First-principles data

Compound	Symmetry	Case	Method	E_form [eV atom⁻¹]	measured
MgHf3N	Cmcm, #63	-	DFT (r2SCAN)	-0.74	-
La6SiTe7	R3, #146	-	r²SCAN+rVV10	-1.75	-
Na2ScInSe4	P2/m	-	DFT (r2SCAN)	-1.41	-
Na2Dy2Cu4Sc2S9	C2/m, #12	-	DFT (r2SCAN)	-1.56	-
Pd4GaAl4	P-4c2, #116	-	DFT (r2SCAN)	-0.56	-
zinc-blende InAs	-	-	r²SCANh	-0.42	formation enthalpy = -58.6 kJ/mol (298 K)
KBa5SiAsO2	Pmc2_1, #26	-	r²SCAN+rVV10	-1.59	-
CeZnMoO6	P21212	-	hybrid DFT (HSE06)	-2.24	-
NaGdOs3Si3	P4/nmm	-	BEEF-vdW	-0.47	-
Ca4Si3B21	Cmmm, #65	-	DFT (r2SCAN)	-0.42	-
La7In3O2	I4/mmm	-	DFT (r2SCAN)	-1.39	-
Ac2Mo3O12	C2/c	-	DFT (r2SCAN)	-2.76	-
KLiTa4Te3	P4/mmm, #123	-	DFT (r2SCAN)	-0.57	-
Sr4CaSi2Sb	I4/mcm, #140	-	DFT (r2SCAN)	-0.77	-
SrAl2Si4S12	P4/mcc, #124	-	r²SCAN+rVV10	-1.07	-
Th2Au2In	P4/mbm, #127	-	DFT (r2SCAN)	-0.72	-
MgPo	F-43m, #216	-	r²SCAN+rVV10	-0.73	-
LiCd5InS7	Pm	-	HSEsol	-0.80	-
NbMoSi	P-62m, #189	-	DFT (r2SCAN)	-0.59	-
HfZrN2	R-3m, #166	-	DFT (r2SCAN)	-1.92	-
Zr5CuHg4	P4/m, #83	spin-unpolarized	DFT (r2SCAN)	-0.18	-
NiPd3	I4/mmm, #139	-	DFT (r2SCAN)	0.02	-
SrLu2Se4	Pnma, #62	-	r²SCAN+rVV10	-2.21	-
IrAlSi	F-43m, #216	-	DFT (r2SCAN)	-0.67	-